Mg5NiPt6 (Immm, no. 71) | r²SCAN | ΔEf: -0.77 eV atom⁻¹
YInSe3 (Pnma), wavelength: 850, thickness: 600, diameter: 5, bias: 1.2, gap: HSE06, bands: hse06 | HSE06, with r²SCAN's spin-orbit correction | calculated absorber energy bandgap (Eg) in the photodiode: 1.18 eV
GeO4Ti (I4_1md, no. 109) | DD-RSH-CAM with spin-orbit coupling | calculated E_gap: 4.16 eV
FeRh (iron rhodium) (R-3m, no. 166) | r²SCAN | net spin moment: 0.00 μB/atom [measured: FeRh (CsCl-type, Pm-3m): saturation moment per atom 1.85 μB (polycrystal, 52.0 at.% Rh; high-temperature ferromagnetic phase, extrapolated to 0 K, magnetization)]